Computed values

crystal; symmetry; method; shear modulus of elasticity [GPa]; Young's modulus [GPa]
Al2Be3Pd; #194; PBEsol; 101; 243
BaTeF6; #148; r2SCAN+rVV10; 26; 66
ZnN2O2F4; #14; r2SCAN+rVV10; 15; 39
RuBi2Te4; #166; r2SCAN+rVV10; 22; 55
BiSc3N; #221; PBEsol; 56; 143
Be2Pt2Mg; #136; PBEsol; 79; 204
RaPo; #225; r2SCAN+rVV10; 15; 39
Al3CrS6; R3; r2SCAN; 52; 127
Ta5Ti3Ca6N14; #166; r2SCAN; 161; 389
HfWRe2N6; C2221; r2SCAN; 168; 413
Sc2SeS; #194; PBEsol; 59; 149
triclinic NbBiO4; -; r2SCAN; 49; 123